Al2MnO4 (I4_1/amd) | LDA | largest spin moment on one atom: 4.284 μB; vs measured: Al2MnO4 (spinel, Fd-3m): ordered moment = 3.7 μB (for Mn, neutron diffraction)
Ti2PBr (P-6m2) | PBE | elastic constant C44: 80.15 GPa | Poisson's ratio (Hill average): 0.227 | longitudinal speed of sound in a polycrystal: 5.842 km/s | transverse speed of sound in a polycrystal: 3.471 km/s | elastic Debye temperature: 444.6 K
thortveitite (Sc2Si2O7) (C2/m), (110) facet, t_film = 10.2 Å | rigid-ion Morse (force field) | surface energy: 1.15 J/m²
PbFeTh (P-62m) | r²SCAN | calculated band gap: 0.00 eV